According to transition-state theory on optB88-vdW//r2SCAN+rVV10, the reaction [C6H4N3]* + Hf(NMe2)4 → NMe2* + [C6H4N3]Hf(NMe2)3* (Hf(NMe2)4 = tetrakis(dimethylamido)hafnium) at a full inhibitor layer of benzotriazole (bound by benzotriazole + OH* → C6H4N3* + H2O; 4.2 per nm²) on OH-terminated amorphous HfO2 (6.7 OH nm⁻²) (lateral cell area 1.19 nm², under 10 Pa of gas) (remark: not checked against measurements; from a constrained structure, not a true saddle; one patch of a glass that a learned potential made; with estimated vibrations) has a log10(k/s⁻¹) from the adsorbed state at 250 °C of -16.1.